When a short-circuited VN(111)/Zn0.67Mg0.33O(0001)/VN(111) capacitor with a wurtzite film and V-terminated electrodes (8 cation planes thick, ordered alloy with zigzag chains of the rarer cation, rock-salt VN strained to fit the film, single domain, at the interface that the polarization points toward) is calculated with r2SCAN+rVV10 (remark: not checked against measurements; an electrode reconstructed; an interface reacted; the film reconstructed here), the areal density of contacts from the film's O to the electrode's V is 33.0 per nm², the shortest length of contacts from the film's O to the electrode's V is 1.98 Å, the mean length of contacts from the film's O to the electrode's V is 2.03 Å, the areal density of contacts from the film's Mg to the electrode's V is 11.0 per nm², the shortest length of contacts from the film's Mg to the electrode's V is 2.96 Å and the mean length of contacts from the film's Mg to the electrode's V is 2.99 Å.